Computed values

Compound & Space group & Case & Functional & Remark & Result \\
\hline
CoRuMgSi & F$\bar{4}$3m & neutral Ru$_\text{Co}$, relative to the pure elements, supercell of 32 atoms & DFT-LDA & - & formation energy 0.34 eV \\
Sn$_{2}$Ti$_{2}$SSe$_{7}$ & P3m1 & - & OFR2 & - & calculated gap between filled and empty levels 0.105 eV \\
ErY$_{11}$O$_{18}$ & P31m & - & r2SCAN meta-GGA & - & largest spin moment on one atom 2.927 μB \\
Sc$_{3}$SeS$_{2}$ & Immm & - & r2SCAN meta-GGA & - & density of states within about 0.2 eV of the Fermi level 0.535 states/eV per atom \\
NaLiZnSe2 & C2/m & (001) surface, 7.9 Å film & HISS & - & ionization potential 5.38 eV \\
PbFCl-type CaHCl & P4/nmm & Br substituting for Cl, 1 in 16 & DFT-LDA & doubtful: it includes the strain energy of another functional's geometry & substitution energy 0.60 eV \\
BaAg2GeS4 & I222 & (010) surface, 10.3 Å film & HSE06 hybrid DFT & - & calculated smallest direct gap 2.252 eV \\
Nb$_{2}$HfCN$_{2}$ & I4mm & - & HISS & - & calculated band gap 0.00 eV \\
Al$_{5}$Mn & P6$_{3}$22 & - & DFT (PBEsol) & without LO-TO splitting & highest zone-center phonon frequency 442 cm⁻¹ \\
Al$_{8}$Au$_{4}$CaSi & P4mm & - & AM05 & - & density of states within about 0.4 eV of the Fermi level 0.279 states/eV per atom \\
TlF & Pmmn & (010) face, 8.9 Å thick & r2SCAN meta-GGA & - & surface energy 0.20 J/m² \\
AuNiTe$_{4}$ & P2/m & As$_\text{Au}$, 1-in-4 replacement & DFT (PBEsol) & - & density of states within about 0.4 eV of the Fermi level 0.509 states/eV per atom \\
LaRuIn5 & P4/mmm & neutral La-on-In antisite (11-fold site), 28-atom cell & r2SCAN meta-GGA & - & mean outward shift of the defect site's first shell of neighbours 0.079 Å; largest shift of a host atom 0.190 Å \\
Al$_{8}$N$_{2}$P$_{4}$SbAs & Amm2 & - & r2SCAN meta-GGA & - & volume 18.5 Å³ per atom \\
Sr$_{4}$PSbICl & P2/m & - & WC & - & calculated band gap 1.10 eV \\
CuAg$_{3}$ & - & (110)-oriented film, approximately 8 Å thick, {100} in cubic notation & N12 & doubtful & density of states within about 0.2 eV of the Fermi level 0.354 states/eV per atom \\
BaSrCu2O3 & P-1 & - & DFT (PBEsol) & - & volume 19.3 Å³ per atom \\
La2TaN3O & Immm & (100) surface, 4.0 Å film & MACE-MPA-0 (machine-learned potential) & - & surface energy 0.87 J/m² \\
Ga$_{3}$In$_{4}$Sb$_{7}$ & R3 & neutral Sb$_\text{i}$, supercell size: 28 atoms & DFT (PBEsol) & - & calculated gap between filled and empty levels 0.000 eV \\
PdTa$_{3}$ & Pm$\bar{3}$n & Zn$_\text{Pd}$, 1-in-8 replacement & r2SCAN meta-GGA & - & density of states within about 0.4 eV of the Fermi level 0.897 states/eV per atom \\
Mg$_{2}$C$_{3}$ & C2/m & Zn$_\text{Mg}$, 1-in-24 replacement & HISS & - & calculated widest gap near the Fermi level 2.680 eV; calculated gap between filled and empty levels 2.680 eV \\
YKO$_{2}$ & P6$_{3}$/mmc & (11$\bar{2}$0) face, 8.6 Å thick & DFT-LDA & - & calculated smallest direct gap 2.034 eV \\
AuMg$_{7}$C$_{12}$ & P1 & near pair & rMS-RPBEl & doubtful: it includes the strain energy of another functional's geometry & interaction energy of the pair (negative for attraction) -0.657 eV \\
Ir$_{2}$FeW & P4/mmm & - & PBEsol+DMFT & - & largest lasting moment of a d shell in the paramagnet 0.343 μB; largest instantaneous moment of a d shell 1.817 μB \\